First-principles data

* β-ditantalum hydride, r2SCAN structure, axes a < b < c: r²SCAN + SOC + Boltzmann transport with a constant relaxation time (remark: the same calculation in r2SCAN missed its lab check on Hall coefficients for a constant mean free path) ordinary Hall coefficient for B ∥ a and ω<sub>cτ</sub> ≪ 1 at 295 K (R<sub>H</sub> < 0 for electrons) 1.34 ×10⁻¹⁰ m³/C, ordinary Hall effect (OHE) coefficient in a weak b-axis magnetic field at 295 K (negative for electrons) 0.766 ×10⁻¹⁰ m³/C, 295 K low-field ordinary Hall coefficient (B along c, electrons negative, holes positive) 0.287 ×10⁻¹⁰ m³/C, orientationally averaged weak-field ordinary Hall coefficient at 295 K 0.797 ×10⁻¹⁰ m³/C
* AlB2-type TaB2 in P6/mmm: RPBE + Boltzmann transport with electron-phonon scattering (remark: the same calculation in r2SCAN missed its lab check on Hall coefficients for a constant mean free path) ordinary Hall coefficient for B ∥ a and ω<sub>cτ</sub> ≪ 1 at 295 K (R<sub>H</sub> < 0 for electrons) -1.07 ×10⁻¹⁰ m³/C, 295 K low-field ordinary Hall coefficient (B along c, electrons negative, holes positive) -1.10 ×10⁻¹⁰ m³/C, orientationally averaged weak-field ordinary Hall coefficient at 295 K -1.08 ×10⁻¹⁰ m³/C, μ<sub>Hall</sub> (295 K, e-ph scattering only, from direction-averaged quantities) 9.2 cm²/(V s)
* La<sub>7</sub>Pt<sub>3</sub> in P6<sub>3</sub>mc, r2SCAN structure: r²SCAN + Boltzmann transport with a constant mean free path (remark: this method missed its lab check; the mean Hall coefficient's sign depends on the scattering that is assumed; the bands' parts of the mean Hall coefficient nearly cancel, so unequal scattering could change even its sign) ordinary Hall coefficient for B ∥ a and ω<sub>cτ</sub> ≪ 1 at 295 K (R<sub>H</sub> < 0 for electrons) 4.54 ×10⁻¹⁰ m³/C, 295 K low-field ordinary Hall coefficient (B along c, electrons negative, holes positive) -10.8 ×10⁻¹⁰ m³/C, orientationally averaged weak-field ordinary Hall coefficient at 295 K -0.576 ×10⁻¹⁰ m³/C
* Ba<sub>3</sub>Pb<sub>5</sub> in Cmcm, r2SCAN structure, axes b < a < c: PBEsol + Boltzmann transport with a constant mean free path (remark: the same calculation in r2SCAN missed its lab check) ordinary Hall coefficient for B ∥ a and ω<sub>cτ</sub> ≪ 1 at 295 K (R<sub>H</sub> < 0 for electrons) 1.63 ×10⁻¹⁰ m³/C, ordinary Hall effect (OHE) coefficient in a weak b-axis magnetic field at 295 K (negative for electrons) 6.08 ×10⁻¹⁰ m³/C, 295 K low-field ordinary Hall coefficient (B along c, electrons negative, holes positive) -5.16 ×10⁻¹⁰ m³/C, orientationally averaged weak-field ordinary Hall coefficient at 295 K 0.851 ×10⁻¹⁰ m³/C